* scandium oxyiodide (ScOI) (P2_1/c, monoclinic): DFT-HSE06 volume 24.8 Å³ per atom
* Cs2SnO3 (Cmcm): DFT-r2SCAN volume 21.4 Å³ per atom
* ScTi2Ru4Bi (I4/mmm): DFT-PBEsol volume 15.4 Å³ per atom
* lithium manganese oxide (Li15MnO8) (Pmm2, orthorhombic): DFT-r2SCAN volume 9.7 Å³ per atom
* Sm6Ge3Se14 (P3, trigonal): r²SCAN+rVV10 volume 24.9 Å³ per atom
* Rb4Ag2H3I4F5 (P1, triclinic): r²SCAN+rVV10 volume 24.4 Å³ per atom
* CaRh3Te6 (P-31m): DFT-r2SCAN volume 28.0 Å³ per atom
* Ba3Ir2O9 (P63/mmc): DFT-r2SCAN volume 15.0 Å³ per atom
* cesium thorium iodide (CsTh2I5) (P-1, triclinic): r²SCAN+rVV10 volume 42.1 Å³ per atom
* Cs2Bi6O3S6Cl2 (C2/m, monoclinic): DFT-r2SCAN volume 25.5 Å³ per atom
* lutetium copper selenide (LuCuSe2) (P6_3mc, hexagonal): DFT-r2SCAN volume 22.3 Å³ per atom
* ordered Sn0.5Si0.5O2 (I4_1/amd, tetragonal): DFT-r2SCAN volume 10.6 Å³ per atom